compound; space group; functional; remark; net magnetic moment [μB/atom]
rhombohedral Cu3MgS8; R-3, No. 148; DFT (r2SCAN); -; 0.00
Ti2V2W3Zn; P4/mmm; DFT (LDA); -; 0.00
cubic BaCsO6WY; F-43m, No. 216; DFT (r2SCAN); -; 0.00
LiTaI6; R-3; r2SCAN+rVV10; -; 0.00
tetragonal B2Co5Ga; I4/mcm, No. 140; DFT (r2SCAN); the magnetic order is undecided; 0.64
orthorhombic Al2DyNi; Cmcm, No. 63; r2SCAN+rVV10; 4f moments left out; 0.00
orthorhombic Ba2CdSe3; Pnma, No. 62; r2SCAN+rVV10; -; 0.00
L12 In3Sc; -; DFT (r2SCAN); -; 0.00